Simulation summary

Formula & Symmetry & Case & Theory & Remark & Result \\
\hline
Li2SiO3 & Cmc21 & (110) surface, 14.0 Å film & revTPSS & - & ionisation energy 5.74 eV \\
Mo10B5C & Cmme, orthorhombic & intermediate pair & DFT (r2SCAN) & doubtful: the cell, or its vacuum, may be too small for this result & pair interaction energy (negative = attractive) 0.053 eV \\